Calculated properties

SnSiS2Se2, sheet by PET-MAD-S 1.6+D3(BJ) (machine-learned potential) (remark: doubtful: the cell and its end members may not have kept one structure) → mixing energy relative to isostructural SiSSe and SnSSe sheets 54.37 meV atom⁻¹
Mg₄GeSiO₈ [P3m1], neutral Mg vacancy (site 2 of 2), 28-atom cell by r2SCAN → net spin magnetisation per cell 2 μB, maximum local spin moment 0.319 μB